Computed values

| crystal | case | theory | remark | change in energy once the other metal atoms can change sites [eV] |
|---|---|---|---|---|
| (01-12) surface of α-AlF3 at its hexacoordinate site | vacancy left by removing a top Al atom (originally bonded to 6 F) and 3 F, 1.92 nm² cell | RPBE//r2SCAN+rVV10 | not checked against measurements | -0.32 |